Calculated properties

formula  symmetry  theory  remark  result
MgCo2Ga2  P4/m  r2SCAN meta-GGA  The state that began with all its spins parallel lies 49 meV per spin above this order in r2SCAN, which is far less than in the model. So its spins don't follow the model, and none of these values can be relied on  Neel temperature 603 K; mean field temperature 730 K; Curie Weiss temperature -217 K; magnon bandwidth 525 meV; fastest magnon speed 140 km/s; slowest magnon speed 80 km/s
Ca2RhO4  Cmmm  r2SCAN meta-GGA  -  Neel temperature 24 K; mean field temperature 276 K; magnon bandwidth 326 meV
V5Al  Cmmm  r2SCAN meta-GGA  The state that began with all its spins parallel has lost its moments, and lies 52 meV per spin above this order in r2SCAN, which is far less than parallel spins do in the model. So its spins don't follow the model, and none of these values can be relied on  Neel temperature 801 K; mean field temperature 1050 K; Curie Weiss temperature -562 K; magnon bandwidth 757 meV; fastest magnon speed 140 km/s
TiCoZn  Cmcm  r2SCAN meta-GGA  The state that began with all its spins parallel has lost its moments, and lies 3.9 meV per spin above this order in r2SCAN, which is far less than parallel spins do in the model. So its spins don't follow the model, and none of these values can be relied on  Neel temperature 114 K; mean field temperature 157 K; Curie Weiss temperature -92 K; magnon bandwidth 145 meV; fastest magnon speed 45 km/s